SevenNet-l3i5 (machine-learned potential) gives Co1 Mg1 O2 (R3̄m, #166) (at a pressure of 8 GPa) a mean atomic volume of 9.2 Å^3/atom.
PBEsol predicts that Li3Fe3PdO8 (R-3m) has a mean atomic volume of 9.8 Å^3/atom.
PET-OMAD-S (machine-learned potential) gives ordered Si₀.₅Ge₀.₅ (Imm2, #44) ((100) in-plane biaxial strain of -0.75%) a mean atomic volume of 21.0 Å^3/atom.
PBEsol gives NbW2MoC4 (Cmm2) a mean atomic volume of 10.5 Å^3/atom.
r2SCAN gives Al3 As3 Ga1 In2 Sb3 (Cm, #8) a mean atomic volume of 27.8 Å^3/atom.
PBE gives Co1 Mo4 Ni1 (R3̄m, #166) a mean atomic volume of 15.6 Å^3/atom.
PBE gives Fe1 O3 Sb1 (R3m, #160) (uniaxially strained by -1.5% along [0001]) a mean atomic volume of 13.3 Å^3/atom.
LDA predicts that Sm2YCdZn4 (R-3m) (-3% uniaxial strain along [0001]) has a mean atomic volume of 20.0 Å^3/atom.
SevenNet-0 (machine-learned potential) predicts that Co2 Fe2 Ni3 Pt1 (Pmm2, #25) (uniaxially strained by -0.8% along [100]) has a mean atomic volume of 11.7 Å^3/atom.
PBEsol gives Al2 Ga1 (P3̄m1, #164) a mean atomic volume of 16.7 Å^3/atom.
SevenNet-l3i5 (machine-learned potential) gives ordered Ti₀.₅Hf₀.₅O₂ (Cmmm, #65) ((001) in-plane biaxial strain of +0.8%) a mean atomic volume of 11.8 Å^3/atom.
r²SCAN+rVV10 predicts that Ge2 Pb1 Sn1 Te5 (P3m1, #156) has a mean atomic volume of 30.3 Å^3/atom.
rev-vdW-DF2 gives ordered MoSe₀.₂₅Te₁.₇₅ (Pm, #6) a mean atomic volume of 24.8 Å^3/atom.
SevenNet-l3i5 (machine-learned potential) gives ordered Hf₀.₅Zr₀.₅O₂ (C2, #5) a mean atomic volume of 11.5 Å^3/atom.
PET-OMat-S (machine-learned potential) predicts that InAl (R-3m) (remark: doubtful: it relaxed to a cell whose proportions differ from the given one's by over 8%) has a mean atomic volume of 22.1 Å^3/atom.
LDA+U predicts that Hf1 O4 Sn1 (P4̄m2, #115) has a mean atomic volume of 10.9 Å^3/atom.